{"compound": "freestanding (111)-oriented film of R3-phase HfO2 (5 cation layers thick)", "system": "indexing cell: 5.1 × 5.1 × 5.1 Å, surfaces: bare, face naming: by as-cut polarization", "method": "r2SCAN on r2SCAN+rVV10 geometries", "remark": "not checked against measurements; the film left that phase as it relaxed, and what it became depends on the search", "slab energy in excess of the bulk crystal divided by the total area of both surfaces [J m-2]": 1.013, "E − E(bulk monoclinic P21/c) [meV per cation]": 482.3, "ΔE_vac (P+ surface minus P− surface) [eV]": -2.27}
{"compound": "a free-standing (011) film of 8 cation layers cut from polar orthorhombic (Pca21) Hf0.5Zr0.5O2", "system": "polar axis c, Hf and Zr in alternate planes, 1×2 cell, with 1 × (OH⁻ added on the positive face and H⁺ added on the negative face) per 75 Å² cell", "method": "LDA on r2SCAN+rVV10 geometries", "remark": "not checked against measurements; includes the effect of the field from its faces' net charge", "slab energy in excess of the bulk crystal and free H2O at 0 K, divided by the total area of both surfaces [J m-2]": 1.558, "energy with respect to the bulk monoclinic (P21/c) phase and isolated H2O at 0 K [meV per cation]": 498.9}
{"compound": "free-standing (010) slab of nonpolar orthorhombic (Pbcn) ZrO2 with 8 cation layers", "system": "pristine surface, indexed using lattice parameters 5.0, 5.6 and 5.2 Å", "method": "r2SCAN on r2SCAN+rVV10 geometries", "remark": "not checked against measurements; the Pbcn crystal isn't quite a minimum; the film left that phase as it relaxed, and what it became depends on the search", "slab energy in excess of the bulk crystal divided by the total area of both surfaces [J m-2]": 1.172, "E − E(bulk monoclinic P21/c) [meV per cation]": 364.2, "absolute value of the vacuum-level discontinuity across the film [eV]": 0.00}